formula, case, method, remark, result
"Fe_6 cluster on α-cristobalite SiO2(101) (2.4 OSiMe3/nm², 2.4 OH/nm²)", "lowest-lying isomer found, unreacted with the support", rev-vdW-DF2, the same calculation in r2SCAN+rVV10 missed its lab check; may include a change of the surface itself; an atom lies within the surface; rests on an intact structure that is metastable against reacting with the surface, formation energy per atom relative to the bulk metal 2.26 eV; Eb/n relative to isolated gas-phase atoms (positive = bound) 2.77 eV; fragmentation energy into adsorbed clusters of 4 and 2 atoms 3.27 eV; fragmentation energy into adsorbed clusters of 3 and 3 atoms 4.09 eV
"a 2-atom Fe cluster on a free monolayer of MoS2, with one top S in 16 missing", "lowest form found, unreacted with the surface", DFT-PBEsol, the same calculation in r2SCAN+rVV10 missed its lab check; a cluster changed between flat and heaped in this method; its magnetic state differs between methods, formation energy per atom relative to the bulk metal 1.62 eV; Eb/n relative to isolated gas-phase atoms (positive = bound) 4.04 eV
6-atom Nb cluster on the bare m-HfO2(-111) surface, "lowest-lying isomer found, unreacted with the support", rev-vdW-DF2, the same calculation in r2SCAN+rVV10 missed its lab check, formation energy per atom relative to the bulk metal 1.81 eV; fragmentation energy into adsorbed clusters of 4 and 2 atoms 3.12 eV; fragmentation energy into adsorbed clusters of 3 and 3 atoms 2.60 eV
Nb_6/1T-PtSe2 (monolayer), "lowest-lying isomer found, unreacted with the support", rev-vdW-DF2, "the same calculation in r2SCAN+rVV10 missed its lab check; a much lower form may have been missed; a larger cell may hold a lower, longer shape; rests on an intact structure that is metastable against reacting with the surface; the flat form isn't level", formation energy per atom relative to the bulk metal 1.99 eV; fragmentation energy into adsorbed clusters of 3 and 3 atoms 2.30 eV
Ni_5 on bare wz-ZnO(10-10), "lowest-lying isomer found, unreacted with the support", DFT-PBEsol, the same calculation in r2SCAN+rVV10 missed its lab check, formation energy per atom relative to the bulk metal 1.59 eV; Eb/n relative to isolated gas-phase atoms (positive = bound) 3.87 eV
a 6-atom Nb cluster on bare GaN(10-10), "lowest form found, unreacted with the surface", rev-vdW-DF2, "the same calculation in r2SCAN+rVV10 missed its lab check; a larger cell may hold a lower, longer shape; rests on an intact structure that is metastable against reacting with the surface; the flat form isn't level", formation energy per atom relative to the bulk metal 1.39 eV; fragmentation energy into adsorbed clusters of 4 and 2 atoms 1.44 eV; fragmentation energy into adsorbed clusters of 3 and 3 atoms 1.49 eV
"Mg_2 on H-terminated Si(100)-(2×1), one H per dimer atom", "lowest-lying isomer found, unreacted with the support", r2SCAN+rVV10, this method missed its lab check, formation energy per atom relative to the bulk metal 1.36 eV; Eb/n relative to isolated gas-phase atoms (positive = bound) 0.46 eV